DFT results

CaLa2Sr [P4mm, no. 99] by DFT (r2SCAN) -> first-neighbor distance r(La–La) 3.67 Å, first-neighbor distance r(Ca–Ca) 3.89 Å, first-neighbor distance r(Sr–Sr) 3.89 Å
FeO24P6Sn2V3 [P1, no. 1] by r2SCAN+U -> P–O nearest-neighbor distance 1.51 Å, V–O nearest-neighbor distance 1.80 Å, Fe–O nearest-neighbor distance 1.91 Å, Sn–O nearest-neighbor distance 2.20 Å
Mn2Co4GaSi [R-3m] by DFT (r2SCAN) -> Co–Si nearest-neighbor distance 2.38 Å, Mn–Co nearest-neighbor distance 2.40 Å, Co–Ga nearest-neighbor distance 2.46 Å
Nb3V2W4 [P-3m1, no. 164] by DFT (r2SCAN) -> V–W nearest-neighbor distance 2.70 Å, Nb–W nearest-neighbor distance 2.72 Å
Bi2Y5 [C2/c, no. 15] by r2SCAN+rVV10 -> Y–Bi nearest-neighbor distance 3.07 Å
Cl8Cs2Hf [C2/m, no. 12] by r2SCAN+rVV10 -> first-neighbor distance r(Cl–Cl) 2.03 Å, Hf–Cl nearest-neighbor distance 2.43 Å, Cs–Cl nearest-neighbor distance 3.44 Å
Cs3RbTh2Te6 [C2/m] by r2SCAN+rVV10 -> Th–Te nearest-neighbor distance 2.97 Å, Rb–Te nearest-neighbor distance 3.53 Å, Cs–Te nearest-neighbor distance 3.65 Å
Br8In2KU [P2/m, no. 10] by r2SCAN+rVV10 -> U–Br nearest-neighbor distance 2.76 Å, In–Br nearest-neighbor distance 2.84 Å, K–Br nearest-neighbor distance 3.21 Å
HfMg2Sc5 [I4/mmm, no. 139] by DFT (r2SCAN) -> Sc–Hf nearest-neighbor distance 3.17 Å, first-neighbor distance r(Sc–Sc) 3.17 Å, Sc–Mg nearest-neighbor distance 3.23 Å
FePt5Rh6 [Immm, no. 71] by DFT (r2SCAN) -> Rh–Pt nearest-neighbor distance 2.65 Å, Fe–Rh nearest-neighbor distance 2.67 Å, first-neighbor distance r(Pt–Pt) 2.70 Å
Nb3Ni20B6 [Fm-3m] by DFT (r2SCAN) -> Ni–B nearest-neighbor distance 2.06 Å, Nb–Ni nearest-neighbor distance 2.44 Å
CeP2S7Tl2 [P21/c, no. 14] by r2SCAN+rVV10 -> P–S nearest-neighbor distance 2.01 Å, Ce–S nearest-neighbor distance 2.89 Å, Tl–S nearest-neighbor distance 3.14 Å